DFT results

rev-vdW-DF2 run on Ge1 Sn1 in No. 186 (remark: doubtful: it includes the strain energy of another functional's geometry) finished: formation energy = 0.0 eV per atom
PBEsol run on α-Al2O3 in R-3c (remark: doubtful) finished: hole mass (harmonic mean over directions) = 1.211 m_e
LDA run on Ge1 Si5 in No. 156, under uniaxial strain of -2% in the [0001] direction finished: electron effective mass = 0.28 electron masses
r²SCAN+D4 run on wurtzite GaP in P63mc, +0.8% uniaxial strain along [11-20] (remark: doubtful) finished: electron effective mass = 0.32 electron masses; vs experiment: GaP (F-43m): electron mass 0.25 m_e (n-type, cyclotron mass, B along [100], pulsed-field cyclotron resonance)